Formula	Case	Theory	Remark	Smallest-magnitude principal value of the ¹¹⁹Sn hyperfine tensor [MHz]	Principal ¹¹⁹Sn hyperfine coupling constant of intermediate magnitude [MHz]	Largest-magnitude principal value of the ¹¹⁹Sn hyperfine tensor [MHz]
cassiterite (SnO2)	point defect S_O, charge +1, spin 1/2, about C2v symmetry, nucleus: Sn with 6 O at 2.03 to 2.07 Å, 4.84 Å from the atom with the most spin	HSE06	this charge is never the stable one; the isotropic part lacks core polarization	10.6	10.6	11.5